PET-OMat-S (machine-learned potential) gives tetragonal NiAgIr₆ in P4/mmm, tetragonal an elastic constant C44 of 128.8 GPa, a Poisson's ratio (Hill average) of 0.319, a longitudinal speed of sound in a polycrystal of 4.664 km/s, a transverse speed of sound in a polycrystal of 2.407 km/s and an elastic Debye temperature of 329.2 K.